Computed values

## Co9Hf2Y in R-3m
DFT-r2SCAN results
density: 9.98 g/cm³
energy above competing phases: 31 meV/atom
cohesive energy: 5.12 eV/atom
states at Fermi level: 1.08 per eV per atom